Q: What does r2SCAN on HSE06 geometries give for H at an interstitial site in diamond-cubic germanium (at the measured lattice, charge 0, spin 1/2, about D3d symmetry, nucleus: Ge with 4 Ge at 2.43 to 2.45 Å, 3.71 Å from the atom with the most spin, mean of 6 alike) (remark: this charge is never the stable one; probably depends on the cell's size; the isotropic part lacks core polarization)?
A: The isotropic component of the germanium-73 hyperfine tensor is -12.5 MHz and the b(⁷³Ge) (hyperfine tensor with A∥ = a + 2b) is 0.26 MHz.